Calculated properties

ZrSnPtSe6 (P3m1), +3% biaxial strain in the (0001) plane
functional: r²SCAN+D3(BJ)
mean atomic volume: 25.0 Å^3/atom

ScGeIO6 (P312), on the lattice of ScPbIO6
functional: mBJ
calculated bandgap energy: 3.02 eV

Al5N3PAs (Imm2), +0.5% biaxial strain in the (010) plane
functional: r2SCAN meta-GGA
lattice constant a: 3.488 Å
lattice constant b: 3.458 Å
c-axis lattice parameter: 23.45 Å
ρ_calc: 3.321 g cm⁻³
mean NN distance: 2.068 Å
shortest As–neighbor distance in the first coordination shell: 2.346 Å

ordered Hg0.5Mg0.5S (R3m)
functional: PET-OMAD-S (machine-learned potential)
remark: without LO-TO splitting
ω_max(Γ): 327 1/cm

cesium tin bromide (P4/mbm)
functional: HSE06 hybrid DFT
mean atomic volume: 39.8 Å^3/atom

YNi4Si6 (I-42m), on the lattice of YRu4Si6
functional: rSCAN
D(E) averaged from about 0.4 eV below to about 0.4 eV above E_F: 0.440 states/eV per atom

LaCa6 (R-3)
functional: PET-OMat-S (machine-learned potential)
remark: without LO-TO splitting
ω_max(Γ): 143 1/cm

Ta3AgAu (Fmm2), Fmm2 order
functional: EAM (force field)
remark: doubtful: it relaxed to a cell whose proportions differ from the given one's by over 8%
transverse sound velocity v_t of the polycrystalline aggregate: 1.710 km/s
Θ_D (elastic): 217.9 K

FeIn4 (Im-3m)
functional: MS0
D(E) averaged from about 0.2 eV below to about 0.2 eV above E_F: 0.481 states/eV per atom

Zr3Rh2Ga4 (P-6)
functional: HSE06 hybrid DFT
calculated bandgap energy: 0.00 eV

BaMoWO6 (P-31m)
functional: DFT (PBEsol)
remark: doubtful: a missing or small moment may come from starting with too little spin, or none
total magnetic moment per atom: 0.12 μB/atom

BaNiC2O6 (R-3m)
functional: DFT (PBEsol)
remark: not the ground state
direction-averaged hole mass m_h (harmonic mean): 3.004 mₑ
maximum spin magnetic moment on a single atom: 1.625 μB

WAg (Pm-3m), at 9 GPa
functional: DFT-LDA
D(E) averaged from about 0.2 eV below to about 0.2 eV above E_F: 1.173 states/eV per atom
average Fermi velocity: 3.931 10⁵ m/s

TaTi5Pt2 (P-4m2), on the lattice of TaTi5Fe2
functional: DFT (PBEsol)
elastic tensor component C33: 403.1 GPa
elastic tensor component C44: 82.37 GPa
isotropic Poisson ratio (VRH): 0.328
longitudinal wave speed c_L in a polycrystal: 5.743 km/s
transverse sound velocity v_t of the polycrystalline aggregate: 2.905 km/s
Θ_D (elastic): 397.2 K

EuMgAl3 (I-4m2)
functional: r2SCAN meta-GGA
elastic tensor component C13: 31.47 GPa
elastic tensor component C33: 119.3 GPa
elastic tensor component C44: 49.60 GPa
maximum spin magnetic moment on a single atom: 6.501 μB
isotropic Poisson ratio (VRH): 0.197
longitudinal wave speed c_L in a polycrystal: 5.395 km/s

La4Ni4Ge2AsP (Imm2), +2.4% uniaxial strain along [010], other dimensions held
functional: r2SCAN meta-GGA
D(E) averaged from about 0.4 eV below to about 0.4 eV above E_F: 0.664 states/eV per atom
E_strained − E_unstrained: 4.850 meV/atom
uniaxial stress (tension positive): 3.200 GPa